Simulation summary

With GGA-PBEsol, we obtain for Hf2N2S (P6_3/mmc) a hole mass (harmonic mean over directions) of 0.423 m_e, a shear modulus (Hill average) of 80.45 GPa, a Young's modulus (Hill average) of 210.7 GPa, an elastic constant C11 of 304.2 GPa and an elastic constant C12 of 172.4 GPa. Calculations on Pb2RbKO3 (R-3m) with MACE-MPA-0 (machine-learned potential) (remark: without LO-TO splitting) yield a highest zone-center phonon of 613 cm⁻¹. With PET-OMat-S (machine-learned potential), we obtain for BiAgPI (R3m) (remark: without LO-TO splitting) a highest zone-center phonon of 255 cm⁻¹. Calculations on WFeSn2O6 (C2/m) with PBE+U yield a volume of 13.5 Å³ per atom. Calculations on ordered W0.125Mo0.875N (Cm) with revPBE yield a density of states within about 0.4 eV of the Fermi level of 0.405 states/eV per atom. With PET-OMAD-S (machine-learned potential), we obtain for PdLiKBr4 (Pmmm) a lowest optical phonon at the zone centre (negative if imaginary) of -113.7 cm⁻¹. Calculations on Ga4NPAs2 (Pmm2) with PBE+D3(BJ) yield a formation energy of 0.27 eV per atom. Calculations on strontium titanium trioxide (Amm2) (+1% biaxial strain in the (010) plane) with GGA-PBEsol yield a calculated band gap of 1.80 eV. Measurements on unstrained SrTiO3 (cubic perovskite, Pm-3m) find a band gap of 3.2 eV.